First-principles data

1. Mo2Ni in No. 225: PBEsol electronic DOS in a window of about ±0.2 eV centered on the Fermi energy 1.337 states/eV per atom
2. ZrSiCSn, two-dimensional structure: PW91 electronic DOS in a window of about ±0.2 eV centered on the Fermi energy 1.013 states/eV per atom
3. LaMnGa2 in No. 123: PBEsol electronic DOS in a window of about ±0.2 eV centered on the Fermi energy 0.825 states/eV per atom, mean Fermi speed 3.018 10⁵ m/s, spin polarization near E_F -35.79 %, largest single-site spin moment (m_max) 3.149 μ_B
4. SnPbSi in No. 12, on the lattice of SnGeSi: PBEsol electronic DOS in a window of about ±0.2 eV centered on the Fermi energy 0.551 states/eV per atom
5. InBiOTe in No. 129, on the lattice of AgBiOTe: optB88-vdW electronic DOS in a window of about ±0.2 eV centered on the Fermi energy 0.422 states/eV per atom
6. ZrTi2Nb2N5 in No. 160, -3.6% uniaxial strain along [0001]: LAK (remark: doubtful: the k-mesh, or the interpolation on it, may be too coarse) electronic DOS in a window of about ±0.2 eV centered on the Fermi energy 0.414 states/eV per atom
7. τ-manganese aluminum in No. 123: r2SCAN electronic DOS in a window of about ±0.2 eV centered on the Fermi energy 0.513 states/eV per atom, mean Fermi speed 4.896 10⁵ m/s, spin polarization near E_F -47.54 %, largest single-site spin moment (m_max) 2.739 μ_B [experiment: MnAl (τ, P4/mmm): ordered moment = 1.94 μB (for Mn)]
8. CoIr2Si6 in No. 139: LDA electronic DOS in a window of about ±0.2 eV centered on the Fermi energy 0.349 states/eV per atom
9. MnZnTe2 in No. 166, +2.4% uniaxial strain along [0001]: PBEsol electronic DOS in a window of about ±0.2 eV centered on the Fermi energy 0.510 states/eV per atom, mean Fermi speed 4.904 10⁵ m/s, spin polarization near E_F -2.37 %, largest single-site spin moment (m_max) 3.539 μ_B, ΔE vs. the undeformed cell 2.646 meV per atom, uniaxial normal stress (compression negative) 1.503 GPa
10. TiIrO3 in R3c: LDA electronic DOS in a window of about ±0.2 eV centered on the Fermi energy 0.901 states/eV per atom
11. SrAl2PbO6 in No. 123: PBE electronic DOS in a window of about ±0.2 eV centered on the Fermi energy 0.536 states/eV per atom
12. Fe3ZnC in No. 221, -0.8% biaxial strain in the (001) plane: LDA electronic DOS in a window of about ±0.2 eV centered on the Fermi energy 0.657 states/eV per atom, spin polarization near E_F -75.51 %, largest single-site spin moment (m_max) 1.497 μ_B, ΔE vs. the undeformed cell 2.235 meV per atom, mean in-plane normal stress in the tension-positive convention -4.691 GPa
13. InBSb2 in No. 156: revPBE electronic DOS in a window of about ±0.2 eV centered on the Fermi energy 0.241 states/eV per atom, mean Fermi speed 4.791 10⁵ m/s
14. WNbS4 in No. 187, -0.5% biaxial strain in the (0001) plane: GFN1-xTB (tight binding) electronic DOS in a window of about ±0.2 eV centered on the Fermi energy 0.727 states/eV per atom, ΔE vs. the undeformed cell 0.391 meV per atom, mean in-plane normal stress in the tension-positive convention -0.968 GPa
15. WHfCSi in R3m: PBEsol (remark: doubtful) electronic DOS in a window of about ±0.2 eV centered on the Fermi energy 0.391 states/eV per atom
16. Pt3NiSi4 in No. 6, +3% biaxial strain in the (001) plane: PBE electronic DOS in a window of about ±0.2 eV centered on the Fermi energy 0.256 states/eV per atom, ΔE vs. the undeformed cell 19.15 meV per atom, mean in-plane normal stress in the tension-positive convention 6.798 GPa